First-principles data

| Crystal | Space group | System | Theory | Result |
|---|---|---|---|---|
| AuBaSb | P6$_3$/mmc | - | r²SCAN+rVV10 | mass per unit volume 8.23 g cm⁻³; energy relative to competing phases -127 meV/atom; energy of cohesion 4.01 eV/atom; DOS at E$_F$ 0.03 per eV per atom |
| rock-salt LaSb | Fm-3m | (100) surface | r²SCAN+rVV10 | E$_{vac}$ − E$_F$ 3.92 eV |